Calculated properties

Ti(CH3NCH2)(N(CH3)2)2Cp adsorbed on Si/Ti-terminated C54-TiSi2(131) (axes a < b < c) / rev-vdW-DF2 (remark: a bond is so stretched that an adsorbate may be little more than its pieces) / shortest Ti–Si bond length between adsorbate and surface 2.58 Å / shortest bond between an Ti atom of the adsorbate and an Ti atom of the surface 3.15 Å / shortest C–Si bond length between adsorbate and surface 1.93 Å / shortest N–Ti bond length between adsorbate and surface 2.05 Å / shortest C–Ti bond length between adsorbate and surface 2.37 Å / longest intra-adsorbate Ti-N bond length 2.24 Å